DFT results

1. WTeMoO9 (space group P3m1): DFT-PBEsol (remark: doubtful: the cell and its end members may not have kept one structure) E$_{mix}$ (ref. W$_2$MoO$_9$ and Te$_2$MoO$_9$, both P$\bar{3}$m1) -25.47 meV atom⁻¹